First-principles data

Within LAK on r2SCAN geometries, an In atom (bonded to 5 O; 2.82 Å from the defect) at an O vacancy (charge +2; the missing O was bonded to 4 In; nearest metals In at 2.3 Å, In at 2.4 Å, In at 2.5 Å, In at 2.8 Å and In at 3.0 Å) in amorphous indium gallium oxide with an atomic In:Ga ratio of 2:1 (remark: such values missed their lab check, which had only other elements; a learned potential made the glass) is found to have a ¹¹⁵In quadrupolar coupling constant C_Q of 311 MHz.
An In atom (bonded to 5 O; to 6 O without the defect; 3.75 Å from the defect) at interstitial H (charge -1; as a hydroxyl; nearest metals In at 2.7 Å, In at 2.7 Å, In at 2.9 Å, In at 3.3 Å and In at 3.3 Å) in amorphous indium zinc oxide with an atomic In:Zn ratio of 5:1 was studied in LAK on r2SCAN geometries (remark: such values missed their lab check, which had only other elements; a learned potential made the glass; metals trap two of the electrons, and in HSE06 such forms are almost never as stable as charge +1; includes a lasting rearrangement of the glass; the sign means little, as η is near 1), where its ¹¹⁵In quadrupolar coupling constant C_Q equals -289 MHz.
An In atom (bonded to 5 O; 2.67 Å from the defect) at interstitial H (charge +1; as a hydroxyl; nearest metals Zn at 2.4 Å, Zn at 2.4 Å, Zn at 2.5 Å, Zn at 2.6 Å and Zn at 2.7 Å) in amorphous indium zinc oxide with an atomic In:Zn ratio of 1:5 was studied in HSE06 on r2SCAN geometries (remark: such values missed their lab check, which had only other elements; a learned potential made the glass; includes a lasting rearrangement of the glass), where its ¹¹⁵In quadrupolar coupling constant C_Q equals 199 MHz.
An In atom (bonded to 4 O and 1 H; to 5 O without the defect; 1.85 Å from the defect) at an O vacancy holding one H (charge -1; as H on metal; the missing O was bonded to 2 In, 1 Ga and 1 Zn; nearest metals In at 1.8 Å, Zn at 1.9 Å, Ga at 2.3 Å, In at 2.6 Å and Zn at 3.0 Å) in a-InGaZnO$_{4}$ was studied in HSE06 on r2SCAN geometries (remark: such values missed their lab check, which had only other elements; a learned potential made the glass; it may ionize in a larger cell; metals trap two of the electrons, and in HSE06 such forms are almost never as stable as charge +1; the sign means little, as η is near 1), where its ¹¹⁵In quadrupolar coupling constant C_Q equals 210 MHz.
Within HSE06 on r2SCAN geometries, an In atom (bonded to 6 O; 3.06 Å from the defect) at interstitial H (charge -1; as H on metal; nearest metals In at 1.8 Å, In at 2.6 Å, In at 2.9 Å, In at 3.0 Å and In at 3.1 Å) in amorphous indium gallium zinc oxide with an atomic ratio of In:Ga:Zn = 10:1:1 (remark: such values missed their lab check, which had only other elements; a learned potential made the glass; the structure isn't a minimum in HSE06; usually not the lowest form at this charge) is found to have a ¹¹⁵In quadrupolar coupling constant C_Q of 376 MHz.
Within LAK on r2SCAN geometries, an In atom (bonded to 6 O; 3.42 Å from the defect) at interstitial H (charge +1; as a hydroxyl; nearest metals In at 2.6 Å, In at 2.7 Å, In at 3.1 Å, In at 3.3 Å and In at 3.4 Å) in a-In$_{2}$O$_{3}$ (remark: such values missed their lab check, which had only other elements; a learned potential made the glass; includes a lasting rearrangement of the glass) is found to have a ¹¹⁵In quadrupolar coupling constant C_Q of 126 MHz.
Within DFT (r2SCAN), an In atom (bonded to 6 O; 3.92 Å from the defect) at an O vacancy (charge 0; the missing O was bonded to 3 In and 1 Zn; nearest metals In at 1.8 Å, In at 2.1 Å, Zn at 2.4 Å, In at 2.4 Å and Ga at 2.9 Å) in amorphous indium gallium zinc oxide with an atomic ratio of In:Ga:Zn = 3:1:1 (remark: such values missed their lab check, which had only other elements; a learned potential made the glass) is found to have a ¹¹⁵In quadrupolar coupling constant C_Q of 111 MHz and an EFG asymmetry parameter η of 0.82.
An In atom (bonded to 5 O; 3.65 Å from the defect) at an O vacancy holding one H (charge +1; as H on metal; the missing O was bonded to 4 Zn; nearest metals Zn at 1.9 Å, Zn at 2.0 Å, Zn at 2.1 Å, Zn at 2.7 Å and Zn at 3.4 Å) in amorphous indium zinc oxide with an atomic In:Zn ratio of 1:3 was studied in HSE06 on r2SCAN geometries (remark: such values missed their lab check, which had only other elements; a learned potential made the glass), where its ¹¹⁵In quadrupolar coupling constant C_Q equals -139 MHz.
Within HSE06 on r2SCAN geometries, an In atom (with a share of the trapped electrons; neighbours O at 2.15, 2.18, 2.24, 2.27 and 2.30 Å; nearest metal In at 2.86 Å; 3.89 Å from the defect) at interstitial H (charge -1; as a hydroxyl; nearest metals Zn at 2.4 Å, In at 2.6 Å, In at 2.7 Å, In at 3.0 Å and In at 3.3 Å) in amorphous indium gallium zinc oxide with an atomic ratio of In:Ga:Zn = 4:1:1 (remark: such values missed their lab check, which had only other elements; a learned potential made the glass; metals trap two of the electrons, and in HSE06 such forms are almost never as stable as charge +1; includes a lasting rearrangement of the glass; the sign means little, as η is near 1) is found to have a ¹¹⁵In quadrupolar coupling constant C_Q of 72 MHz and an EFG asymmetry parameter η of 0.80.
An In atom (bonded to 6 O; 2.74 Å from the defect) at interstitial H (charge -1; as a hydroxyl; nearest metals Ga at 2.4 Å, Ga at 2.5 Å, Zn at 2.5 Å, In at 2.7 Å and In at 2.7 Å) in amorphous indium gallium zinc oxide with an atomic ratio of In:Ga:Zn = 3:2:1 was studied in LAK on r2SCAN geometries (remark: such values missed their lab check, which had only other elements; a learned potential made the glass; it may ionize in a larger cell; metals trap two of the electrons, and in HSE06 such forms are almost never as stable as charge +1), where its ¹¹⁵In quadrupolar coupling constant C_Q equals 154 MHz.
An In atom (bonded to 5 O and 1 H; to 6 O without the defect; 2.03 Å from the defect) at an O vacancy holding one H (charge +1; as H on metal; the missing O was bonded to 2 In and 1 Ga; nearest metals In at 2.1 Å, In at 2.3 Å, Ga at 2.7 Å, Zn at 3.0 Å and Ga at 3.2 Å) in amorphous In-Ga-Zn oxide (In:Ga:Zn = 2:1:3) was studied in LAK on r2SCAN geometries (remark: such values missed their lab check, which had only other elements; a learned potential made the glass; includes a lasting rearrangement of the glass; the sign means little, as η is near 1), where its ¹¹⁵In quadrupolar coupling constant C_Q equals -197 MHz.
An In atom (bonded to 6 O at 2.05 to 2.36 Å) in amorphous indium gallium zinc oxide with an atomic ratio of In:Ga:Zn = 2:3:1 (pristine structure from quench run 7) was studied in DFT (r2SCAN) (remark: such values missed their lab check, which had only other elements; a learned potential made the glass), where its ¹¹⁵In quadrupolar coupling constant C_Q equals 280 MHz and its EFG asymmetry parameter η equals 0.86.
Within DFT (r2SCAN), an In atom (bonded to 5 O; 2.07 Å from the defect) at an O vacancy (charge +2; the missing O was bonded to 4 In; nearest metals In at 2.1 Å, In at 2.2 Å, In at 2.4 Å, In at 2.6 Å and In at 3.5 Å) in amorphous indium gallium oxide with an atomic In:Ga ratio of 3:1 (remark: such values missed their lab check, which had only other elements; a learned potential made the glass; the structure isn't a minimum in HSE06; the sign means little, as η is near 1) is found to have a ¹¹⁵In quadrupolar coupling constant C_Q of 316 MHz and an EFG asymmetry parameter η of 0.94.
An In atom (bonded to 4 O; to 5 O without the defect; 2.68 Å from the defect) at an O vacancy (charge +2; the missing O was bonded to 2 In, 1 Ga and 1 Zn; nearest metals In at 2.1 Å, Ga at 2.4 Å, In at 2.7 Å, Zn at 2.7 Å and In at 3.5 Å) in amorphous indium gallium zinc oxide with an atomic ratio of In:Ga:Zn = 2:1:1 was studied in DFT (r2SCAN) (remark: such values missed their lab check, which had only other elements; a learned potential made the glass), where its ¹¹⁵In quadrupolar coupling constant C_Q equals 285 MHz and its EFG asymmetry parameter η equals 0.48.
An In atom (bonded to 5 O; 2.54 Å from the defect) at interstitial H (charge +1; as a hydroxyl; nearest metals Zn at 2.4 Å, Zn at 2.4 Å, In at 2.5 Å, In at 2.6 Å and Ga at 2.7 Å) in amorphous indium gallium zinc oxide with an atomic ratio of In:Ga:Zn = 2:1:2 was studied in DFT (r2SCAN) (remark: such values missed their lab check, which had only other elements; a learned potential made the glass), where its ¹¹⁵In quadrupolar coupling constant C_Q equals 215 MHz and its EFG asymmetry parameter η equals 0.55.
Within LAK on r2SCAN geometries, an In atom (bonded to 5 O; 3.56 Å from the defect) at interstitial H (charge +1; as a hydroxyl; nearest metals Zn at 2.5 Å, Zn at 2.5 Å, Zn at 2.6 Å, Ga at 3.1 Å and In at 3.6 Å) in amorphous In-Ga-Zn oxide (In:Ga:Zn = 1:3:6) (remark: such values missed their lab check, which had only other elements; a learned potential made the glass; includes a lasting rearrangement of the glass) is found to have a ¹¹⁵In quadrupolar coupling constant C_Q of 142 MHz.